Calculated properties

Cu2HgSiS4 in Pmn21, Re substituting for Hg, 1 in 4 by PBEsol+U -> total spin moment ms of the cell 1.065 μB, highest spin moment of any atom 0.525 μB
SrH4O2I2 in C2/m, selenium on the iodine site (SeI), substitution level 1/6 by r2SCAN -> total spin moment ms of the cell 1 μB, highest spin moment of any atom 0.608 μB